Calculated properties

[PBEsol ΔSCF on r2SCAN+rVV10 geometries] bare (110) face of NiAl, O atom (in Cl3MoO; bonded to Mo, and to Al of the surface) of reacted MoOCl4 (split into Cl3MoO (on Al and Ni) and Cl (on Al and Ni)), 1.08 nm⁻² coverage (remark: not checked against measurements; other products may be lower): O 1s XPS chemical shift referenced to O bonded to Mo in the free MoOCl4 molecule after addition of the adsorbate-free surface's work function = -3.98 eV
[HSE06 ΔSCF on r2SCAN geometries] rutile SnO2 (P42/mnm), vacancy of O, charge 0, atom: O with 3 Sn at 2.07 to 2.08 Å, 2.9 Å from the defect (remark: such values missed their lab check): O 1s core-level shift (CLS) referenced to the ideal bulk crystal = -0.05 eV
[HSE06 ΔSCF on r2SCAN geometries] non-crystalline In–Ga–Zn oxide with [In]:[Ga]:[Zn] = 3:1:2, O atom (neighbours Ga at 1.87 Å (which has 3 O), In at 2.06 Å (5 O), In at 2.15 Å (6 O); 3.54 Å from the defect) at an O vacancy holding one H (charge -1; as H on metal; the missing O was bonded to 2 In, 1 Ga and 1 Zn; nearest metals Ga at 1.9 Å, Zn at 1.9 Å, In at 2.1 Å, In at 2.3 Å and In at 3.7 Å) (remark: not checked against measurements; a learned potential made the glass; metals trap two of the electrons, and in HSE06 such forms are almost never as stable as charge +1; without the cell's charged background, about 0.2 eV higher per unit of positive charge): ΔBE(O 1s) relative to the O mean in the defect-free film = -0.14 eV
[HSE06 ΔSCF] La2O3 on HfO2 (both amorphous), O atom (bonded to 3 Hf at 2.04 to 2.21 Å; 5.4 Å into the amorphous HfO2 from the interface) in a stack (remark: atoms' shifts narrowly missed their lab check; one small model of the interface; includes this model's interface dipole): ΔBE(O 1s) vs. the amorphous La2O3 interior mean = 1.14 eV
[PBEsol ΔSCF on r2SCAN geometries] alpha-Al2O3, V_O–N_O, charge +1, atom: O with 4 Al at 1.88 to 2.05 Å, 2.5 Å from the defect (remark: such values missed their lab check): O 1s core-level shift (CLS) referenced to the ideal bulk crystal = 0.57 eV
[r2SCAN ΔSCF on HSE06 geometries] SiO2 film on the Si(001) substrate in model 2, O atom (bonded to 2 Si at 1.62 to 1.67 Å with an angle of 119°; 1.4 Å from the defect's centre; 1.3 Å into the Si from the interface) at a regular Si-Si bond with added H and NH2 (charge 0; 0.4 Å into the Si from the interface) in a stack (remark: atoms' shifts narrowly missed their lab check; one small model of the interface; includes this model's interface dipole): core-level shift (CLS) of O 1s from its mean binding energy inside the pristine (defect-free) amorphous SiO2 = -1.66 eV
[LAK ΔSCF on r2SCAN geometries] TiN(001)/a-HfO2/TiN(001) stack with 5.2 extra O atoms per nm², O atom (bonded to 1 Mg at 1.91 Å and 2 Hf at 2.00 to 2.04 Å; bonded to the added Mg; 4.2 Å into the amorphous HfO2 from the electrode's outer plane) at Mg on Hf's site (3.1 Å into the amorphous HfO2 from the electrode's outer plane) in a stack (remark: atoms' shifts narrowly missed their lab check; one small model of the interface; the stack has a lower, rebuilt form; the shift's zero is unsure by a few tenths of an eV): O 1s CLS vs. the mean BE 3–5.5 Å from the metal in defect-free a-HfO2 = -0.88 eV
[PBEsol ΔSCF on HSE06 geometries] Al2O3 on SiO2 (both amorphous), O atom (bonded to 1 Si at 1.60 Å and 1 Al at 1.71 Å with an angle of 119°; 3.6 Å from the defect's centre; 1.1 Å into the amorphous SiO2 from the interface) at interstitial H (charge -1; 1.5 Å into the amorphous Al2O3 from the interface) in a stack (remark: atoms' shifts narrowly missed their lab check; one small model of the interface; includes this model's interface dipole): core-level shift (CLS) of O 1s from its mean binding energy inside the pristine (defect-free) amorphous Al2O3 = -0.64 eV, initial-state (IS) core-level shift ΔEIS of O 1s, with the mean binding energy inside the defect-free amorphous Al2O3 taken as zero = -1.02 eV, final-state contribution to the O 1s core-level shift relative to the mean line inside defect-free amorphous Al2O3 = 0.38 eV
[HSE06 ΔSCF] interface model of orthorhombic Hf0.5Zr0.5O2(100) on a-SiO2, O atom (bonded to 2 Si at 1.62 Å with an angle of 122°; 6.2 Å into the amorphous SiO2 from the interface) in a stack (remark: atoms' shifts narrowly missed their lab check; one small model of the interface; the alloy is an ordered stand-in; includes this model's interface dipole): O 1s BE shift (vs. mean line inside orthorhombic Hf0.5Zr0.5O2) = 1.75 eV
[HSE06 ΔSCF on r2SCAN geometries] non-crystalline In–Ga–Zn oxide with [In]:[Ga]:[Zn] = 1:1:2, O atom (of a hydroxyl; neighbours Zn at 2.03 Å (which has 4 O), Zn at 2.07 Å (4 O), In at 2.27 Å (6 O); H at 0.988 Å; 0.99 Å from the defect) at interstitial H (charge +1; as a hydroxyl; nearest metals Zn at 2.2 Å, Zn at 2.5 Å, Zn at 2.5 Å, In at 2.7 Å and Zn at 3.1 Å) (remark: a learned potential made the glass; without the cell's charged background, about 0.2 eV higher per unit of positive charge): ΔBE(O 1s) relative to the O mean in the defect-free film = 1.68 eV
[HSE06 ΔSCF on r2SCAN+rVV10 geometries] amorphous InGaZnO4 with 6.9 OH per nm², O atom (in ClMoO2; bonded to Mo; accepting an H bond from O; one of 2 alike) of reacted MoO2Cl2 (split into ClMoO2 (on O) and Cl (on Ga)), coverage 0.86 per nm² (remark: not checked against measurements; one small patch, and a learned potential made the glass; the surface is metastable, as it has a lower form; other products may be lower): ΔEB(O 1s) relative to Mo-bonded O in MoO2Cl2 gas = -2.32 eV
[HSE06 ΔSCF on r2SCAN geometries] Cu2O (Pn-3m), point defect N_O, charge -1, atom: O with 4 Cu at 1.83 to 1.87 Å, 3.7 Å from the defect (remark: such values missed their lab check): O 1s core-level shift (CLS) referenced to the ideal bulk crystal = -0.59 eV
[HSE06 ΔSCF on r2SCAN geometries] non-crystalline In–Ga–Zn oxide with [In]:[Ga]:[Zn] = 10:1:1, O atom (neighbours In at 2.11 Å (which has 5 O), In at 2.23 Å (6 O), In at 2.25 Å (5 O), In at 2.42 Å (5 O); 2.62 Å from the defect) at an O vacancy (charge 0; the missing O was bonded to 3 In; nearest metals In at 1.8 Å, In at 1.8 Å, In at 3.0 Å, In at 3.2 Å and In at 3.5 Å) (remark: not checked against measurements; a learned potential made the glass): ΔBE(O 1s) relative to the O mean in the defect-free film = -0.19 eV
[HSE06 ΔSCF] Si4O5N2 on (001) silicon, O atom (bonded to 2 Si at 1.67 to 1.70 Å with an angle of 151°; 1.4 Å from the defect's centre; 0.1 Å into the Si from the interface) at a Si vacancy (charge 0; 0.6 Å into the Si from the interface) in a stack (remark: atoms' shifts narrowly missed their lab check; one small model of the interface; atoms move off their sites; includes this model's interface dipole): core-level shift (CLS) of O 1s from its mean binding energy inside the pristine (defect-free) amorphous Si4O5N2 = -0.77 eV
[LAK ΔSCF on r2SCAN geometries] amorphous In2O3, O atom (neighbours In at 2.11 Å (which has 6 O), In at 2.11 Å (6 O), In at 2.16 Å (6 O), In at 2.35 Å (6 O)), defect-free, quenched sample 4 (remark: not checked against measurements; a learned potential made the glass): ΔBE(O 1s) relative to the O mean in the defect-free film = 0.05 eV
[LAK ΔSCF on r2SCAN geometries] non-crystalline In–Ga–Zn oxide with [In]:[Ga]:[Zn] = 1:2:1, O atom (neighbours Ga at 1.83 Å (which has 4 O), Ga at 1.85 Å (4 O), In at 2.32 Å (6 O)), quenched sample no. 4, free of defects (remark: not checked against measurements; a learned potential made the glass): ΔBE(O 1s) relative to the O mean in the defect-free film = 0.25 eV
[r2SCAN ΔSCF] Si2N2O (Cmc21), N on O's site next to O on N's site, charge -2, atom: O with 3 Si at 1.76 to 2.27 Å, part of the defect (remark: such values missed their lab check): O 1s core-level shift (CLS) referenced to the ideal bulk crystal = -3.94 eV, initial-state contribution to the O 1s core-level shift relative to the perfect crystal = -3.20 eV, final-state relaxation contribution to the O 1s BE shift from the perfect-lattice value = -0.74 eV
[PBEsol ΔSCF on r2SCAN+rVV10 geometries] bare Ir(111), O atom (bonded to H and C) of intact adsorbed HCOOH, coverage 0.98 per nm² (remark: not checked against measurements): O 1s CLS with the bare substrate's work function added, vs. gaseous HCOOH (O site bonded to H and C) = -1.98 eV
[PBEsol ΔSCF on r2SCAN geometries] beta-Ga2O3 (C2/m), O_i–Ge_Ga, charge +1, on the Ga site with 6 O at 1.94 to 2.08 Å and the O site with 3 Ga at 1.84 to 1.94 Å, atom: O with 1 O at 1.43 Å and 1 Ge at 1.85 Å, part of the defect (remark: such values missed their lab check): O 1s XPS chemical shift vs. the mean of all oxygen sites in the defect-free crystal = 1.88 eV
[HSE06 ΔSCF] SiO2 on (001) germanium, O atom (bonded to 2 Ge at 1.76 Å with an angle of 137°; 0.4 Å into the Ge from the interface) in a stack (remark: atoms' shifts narrowly missed their lab check; one small model of the interface; includes this model's interface dipole): ΔBE(O 1s) vs. the amorphous SiO2 interior mean = -2.00 eV
[r2SCAN ΔSCF on r2SCAN+rVV10 geometries] SiO2(101) (α-cristobalite, single SiOH: 4.9 nm⁻²), O atom (in C4H11HfO3; bonded to C and Hf; one of 2 alike) of the adsorbed product of the step O-Hf(OEt)3* + H2O → O-Hf(OH)(OEt)2* + EtOH (earlier: Hf(OEt)4 monomer binds at O-H and loses OEt as EtOH), 0.61 nm⁻² coverage (remark: not checked against measurements; the product may have lower forms): core-level O 1s binding-energy shift (relative to O bonded to C and Hf in gaseous Hf(OEt)4) = 0.45 eV, initial-state part of the O 1s shift (relative to O bonded to C and Hf in gaseous Hf(OEt)4) = 0.99 eV, final-state (screening) part of the O 1s shift (relative to O bonded to C and Hf in gaseous Hf(OEt)4) = -0.54 eV
[r2SCAN ΔSCF on HSE06 geometries] GeO2 on Ge(110), O atom (bonded to 2 Ge at 1.75 Å with an angle of 120°; 5.1 Å into the amorphous GeO2 from the interface) in a stack (remark: atoms' shifts narrowly missed their lab check; one small model of the interface): ΔBE(O 1s) vs. the amorphous GeO2 interior mean = -0.10 eV
[PBEsol ΔSCF on HSE06 geometries] HfO2 on InGaZnO4 (both amorphous), O atom (bonded to 1 H at 0.99 Å and 3 Hf at 2.13 to 2.67 Å; bonded to the added H; 2.6 Å into the amorphous HfO2 from the interface) at interstitial H (charge +1; 1.7 Å into the amorphous HfO2 from the interface) in a stack (remark: atoms' shifts narrowly missed their lab check; one small model of the interface; the band offset between the layers probably has the wrong sign): core-level shift (CLS) of O 1s from its mean binding energy inside the pristine (defect-free) amorphous InGaZnO4 = 0.90 eV, initial-state (IS) core-level shift ΔEIS of O 1s, with the mean binding energy inside the defect-free amorphous InGaZnO4 taken as zero = 0.14 eV, final-state contribution to the O 1s core-level shift relative to the mean line inside defect-free amorphous InGaZnO4 = 0.76 eV
[r2SCAN ΔSCF on HSE06 geometries] m-phase HfO2(001) on an amorphous SiO2 layer, O atom (bonded to 3 Hf at 2.06 to 2.16 Å; 3.5 Å from the defect's centre; 3.1 Å into the monoclinic HfO2 from the interface) at an O vacancy with added 2 H (charge +2; 0.9 Å into the monoclinic HfO2 from the interface) in a stack (remark: atoms' shifts narrowly missed their lab check; one small model of the interface): O 1s core-level shift (CLS) referenced to the same atom in the defect-free cell = 0.57 eV
[LAK ΔSCF on r2SCAN geometries] non-crystalline In–Ga–Zn oxide with [In]:[Ga]:[Zn] = 1:4:1, O atom (of those within 4 Å) whose 1s level changes most at an O vacancy (charge +2) (remark: not checked against measurements; a learned potential made the glass; without the cell's charged background, about 0.2 eV higher per unit of positive charge; some sites include a lasting rearrangement of the glass): average O 1s binding energy shift of 8 sites with respect to the O average in the defect-free film = 0.29 eV, O 1s core-level binding energy shift relative to the O average in the defect-free film (minimum over 8 sites) = -0.69 eV, O 1s core-level binding energy shift relative to the O average in the defect-free film (maximum over 8 sites) = 1.25 eV
[HSE06 ΔSCF on r2SCAN geometries] non-crystalline In–Ga–Zn oxide with [In]:[Ga]:[Zn] = 3:1:1, O atom (neighbours Ga at 1.83 Å (which has 4 O), Ga at 1.89 Å (5 O), Zn at 1.97 Å (5 O)), quenched sample no. 4, free of defects (remark: not checked against measurements; a learned potential made the glass): ΔBE(O 1s) relative to the O mean in the defect-free film = 0.29 eV
[HSE06 ΔSCF on r2SCAN geometries] amorphous ternary oxide containing indium and gallium in a mole ratio of 2 to 1, O atom (neighbours In at 2.14 Å (which has 7 O), In at 2.15 Å (5 O), In at 2.21 Å (6 O), In at 2.41 Å (6 O); 2.91 Å from the defect) at an O vacancy holding two H (charge 0; as two H on metals; the missing O was bonded to 4 In; nearest metals In at 2.1 Å, In at 2.2 Å, In at 2.6 Å, In at 2.6 Å and In at 3.5 Å) (remark: not checked against measurements; a learned potential made the glass): ΔBE(O 1s) relative to the O mean in the defect-free film = -0.29 eV
[HSE06 ΔSCF] HfO2 on SiO2/Si(001), O atom (bonded to 2 Si at 1.65 to 1.66 Å with an angle of 138°; 2.3 Å from the defect's centre; 0.1 Å into the Si from the Si/SiO2 interface at the channel's upper face) at a Si dangling bond (backed by two Si and one O) with added Cl (charge 0; 0.2 Å into the Si from the Si/SiO2 interface at the channel's upper face) in a stack (remark: atoms' shifts narrowly missed their lab check; one small model of the interface): O 1s core-level shift (CLS) referenced to the same atom in the defect-free cell = 0.18 eV
[RPBE ΔSCF on r2SCAN+rVV10 geometries] clean Cu(111), O atom (in O2; bonded to O, and to 2 Cu of the surface) of reacted O3 (split into O2 (on Cu) and O (on Cu)), 1.14 nm⁻² coverage (remark: not checked against measurements; other products may be lower): core-level O 1s binding-energy shift (relative to O bonded to 2 O in gaseous O3, after adding the adsorbate-free surface's work function) = -11.91 eV
[r2SCAN ΔSCF on HSE06 geometries] SiO2/4H-SiC(11-20), O atom (bonded to 1 C at 1.37 Å and 1 Si at 1.66 Å with an angle of 114°; bonded to the added C; 2.8 Å into the amorphous SiO2 from the interface) at interstitial C (charge +2; 3.9 Å into the amorphous SiO2 from the interface) in a stack (remark: atoms' shifts narrowly missed their lab check; one small model of the interface; includes a wider rearrangement of the stack; not converged with the cell's size): core-level shift (CLS) of O 1s from its mean binding energy inside the pristine (defect-free) amorphous SiO2 = 0.83 eV
[LAK ΔSCF on r2SCAN geometries] amorphous ternary oxide containing indium and gallium in a mole ratio of 3 to 1, O atom (neighbours Ga at 1.88 Å (which has 4 O), In at 2.06 Å (6 O), In at 2.10 Å (5 O)), quenched sample no. 4, free of defects (remark: not checked against measurements; a learned potential made the glass): ΔBE(O 1s) relative to the O mean in the defect-free film = 0.44 eV
[r2SCAN ΔSCF] non-crystalline In–Ga–Zn oxide with [In]:[Ga]:[Zn] = 2:1:3, O atom (neighbours Zn at 2.10 Å (which has 5 O), In at 2.20 Å (5 O), In at 2.27 Å (5 O), In at 2.33 Å (6 O); 2.66 Å from the defect) at an O vacancy (charge +2; the missing O was bonded to 2 In and 2 Zn; nearest metals Zn at 2.5 Å, Zn at 2.5 Å, In at 2.5 Å, In at 3.0 Å and Zn at 3.1 Å) (remark: not checked against measurements; a learned potential made the glass; without the cell's charged background, about 0.2 eV higher per unit of positive charge): ΔBE(O 1s) relative to the O mean in the defect-free film = -0.01 eV